DFT results

An O interstitial defect (O_i) in ordered Ga0.75Al0.25P in P-43m, #215 (an ordered alloy) was studied in DD-RSH-CAM (remark: a charge may not be stable; a lower state may be missing; this method missed its lab check), where its upper limit of the stable charge-state range equals 0.00 e and its lowest stable net charge equals -2 e.
Within r2SCAN on HSE06 geometries, Y at the La position complexed with an O interstitial (Y_La–O_i) in hexagonal lanthanum oxide in P-3m1, #164 (charge -1, spin 1/2, about Cs symmetry, nucleus: La with 7 O at 2.38 to 2.84 Å, 3.55 Å from the atom with the most spin, mean of 2 alike) (remark: this charge is never the stable one) is found to have a site spin magnetisation (Voronoi-cell integration) of -0.003 electrons.
the reaction Me-amd* → CH3CNCH3* + CH3N* on Al-terminated Ni2Al3(10-11) (Me-amd: N,N'-dimethylacetamidinate) was studied in harmonic transition-state theory on optB88-vdW//rev-vdW-DF2 (remark: the same calculation in rev-vdW-DF2 missed its lab check on barriers), where its 200 °C forward rate constant, log10(k/s⁻¹) equals 7.6, its 300 °C forward rate constant, log10(k/s⁻¹) equals 8.4, its 400 °C forward rate constant, log10(k/s⁻¹) equals 9.0 and its 300 °C reverse rate constant per site at unit coverages, log10(k/s⁻¹) equals 2.8.
a single Ta adatom on Pt(100) was studied in r2SCAN+rVV10, where its nearest-neighbor Pt distance at the saddle point of the minimum-barrier hop equals 2.29 Å, its zTS − z_top(clean) for the lowest-barrier hop equals 1.64 Å, its atoms-in-molecules (AIM) charge at the saddle point of the minimum-barrier hop equals 1.35 e and its absolute Hirshfeld spin moment of the adatom at the saddle point of the easiest hop equals 0.00 Bohr magnetons.
the dissociation of adsorbed CH3CH2OH into adsorbed CH2CH2OH and H on CH3-precovered Ru(0001) (5.9 CH3 per nm²) (1.02 nm² cell) was studied in rev-vdW-DF2 (remark: this method missed its lab check on clean surfaces' barriers), where its transition-state energy relative to the adsorbed reactant equals 0.79 eV, its reverse Ea relative to isolated adsorbed products equals 0.99 eV and its transition-state level on the energy profile, with the gas-phase reactant as zero equals 0.31 eV.
Within r2SCAN+rVV10 on r2SCAN geometries, interstitial Ge in amorphous SiOCN containing 11% H (Fermi level at mid-gap) (remark: not checked against measurements; the glass is a bond-switching model; no lower charge was tried) is found to have an energetically favoured charge state of 0.00 e.
Interstitial Cu in NiSi2 in Fm-3m was studied in optB86b-vdW on r2SCAN geometries (remark: not checked against measurements), where its heat of solution of Cu from bulk copper equals 2.12 eV.
A kink in the {100}-microfaceted close-packed step (A step) on the (111) surface of rhodium in Fm-3m, #225 (unreconstructed, from the vicinal (659) surface with kinks 9.3 Å apart and terraces 8.8 Å wide, mean over the Rh atoms with 9 neighbours within 3.20 Å) was studied in GGA-PBEsol, where its outward displacement from the bulk position normal to the vicinal surface equals -0.07 Å, its average change from bulk in the lengths of bonds to neighboring atoms equals -0.9 % and its centroid of the occupied d-projected DOS with respect to EF equals -2.61 eV.
Within HSE06-D3(BJ)//r2SCAN+rVV10 with a ωB97M-V cluster correction, the reaction I* + H* → HI(g) (recombinative desorption) at neighbouring atoms of two dimers in one row (Ge-I and Ge-H) on Ge(001)-(2×1):H surface, apart from the reacting sites (2.56 nm² cell) (remark: not checked against measurements) is found to have a reaction energy including product desorption of 2.81 eV.
Within LDA, monoclinic (P21/c) HfO2 with Lu on 6.25% of the cation sites and compensating vacancies on 1.56% of the O sites (clamped to the polar phase's (111) plane at -2% biaxial strain, in its own lowest orientation, one quasi-random Hf30Lu2O63 cell) (remark: not checked against measurements; the monoclinic phase is strongly distorted) is found to have a ⟨ε^S⟩, static relative permittivity of 21.2, a low-frequency clamped dielectric constant normal to the film, long axis at about 55° and twofold axis at about 55° to the normal, normal within its acute angle of 20.9, an average high-frequency dielectric constant ε∞ of 4.93, a smallest principal component of the clamped static dielectric tensor of 15.9, an intermediate principal value of the clamped static dielectric tensor of 20.1 and a largest principal static dielectric constant at fixed strain of 27.7.
the surface reaction Ta(CH3)3Cl2* → Ta(CH2)(CH3)2Cl2* + H* over Si-terminated TaSi2(10-12) with a preadsorbed H density of 13.8 per nm² (1.53 nm² cell) was studied in rev-vdW-DF2 (remark: the surface itself rearranges), where its transition-state C–H bond length for the bond being broken equals 1.46 Å, its imaginary frequency of the transition state (magnitude, rigid slab) equals 981 cm-1, its q_Bader(ads) at the TS equals -0.61 e and its ZPVE correction to the forward barrier height equals -0.14 eV.
Within HSE, O interstitial in an amorphous Ga-Zn mixed oxide (Ga:Zn = 2:1 by moles of metal) (at a site where it rests at charge 0 as a peroxide ion, with O bonded to Ga at 1.90 Å, and O bonded to Zn at 2.05 Å, Zn at 2.08 Å, Ga at 2.19 Å, Fermi level at the conduction band minimum, against ½O2) (remark: a learned potential made the glass; not checked against measurements, and a related check on crystals missed; a single hole may be bound too weakly; one site in one model; includes a lasting rearrangement of the glass) is found to have a ΔEf (charge -1) of -0.15 eV.